Formula, Symmetry, Case, Theory, Calculated energy band gap [eV], observed
HfSiO4, I41/amd, "+2% biaxial strain in the (100) plane, other dimensions held", DFT-HSE06, 6.93, unstrained HfSiO4 (amorphous): band gap = 6.0 eV